{"compound": "Ta2N", "space_group": "P-31m", "system": "In on Ta's site", "method": "r2SCAN meta-GGA", "partial charge on indium from Bader analysis [e]": 0.39, "atomic magnetic moment of indium [μ_B]": 0, "relaxation volume [Å3]": 4.2, "minimum In-N distance [Å]": 2.33, "minimum In-Ta distance [Å]": 2.92}